Task: estimate the PBE+D3(BJ) result for Hf2ZrS6 (space group C2/m).
Answer: bulk elastic modulus 39 GPa

Q: What does PET-MAD-S 1.6 (machine-learned potential) give for ordered In0.5Ga0.5Sb0.25P0.75 (space group R3m)?
A: The bulk elastic modulus is 61 GPa.